First-principles data

| Formula | Space group | System | Theory | Work function [eV] |
|---|---|---|---|---|
| WP (tungsten phosphide) | No. 109 | (110) face | r2SCAN meta-GGA | 4.7 |
| Ba$_{3}$Sn$_{2}$SbO$_{9}$ | No. 164 | (01$\bar{1}$1) face | r2SCAN meta-GGA | 3.3 |